First-principles data

r2SCAN predicts that Bi₂O₃ [P4₂/n] has a mass density of 9.08 g cm⁻³, an E_compound − E_competing phases of 13 meV per atom and a cohesive energy E_c of 3.89 eV/atom. In experiments on Bi2O3 (P21/c), the cohesive energy is 3.61 eV per atom (heats of formation). In experiments on Bi2O3 (α (bismite), P21/c), the density is 9.371 g/cm³ (298 K, X-ray density).
PBEsol gives Ca2IrGe3 [P6/mmm] a mass density of 6.32 g cm⁻³, an E_compound − E_competing phases of 83 meV per atom and a D(E_F) of 0.59 per eV per atom.
r2SCAN+U predicts that Ge₂MoO₆ [C2/c] has a mass density of 4.70 g cm⁻³ and an E_compound − E_competing phases of 109 meV per atom.
r2SCAN+D4 predicts that SeO₂ [P2₁2₁2₁] has a mass density of 4.18 g cm⁻³ and an E_compound − E_competing phases of 24 meV per atom. Measurements on SeO2 (downeyite, P42/mbc) find a density of 4.161 g/cm³ (X-ray).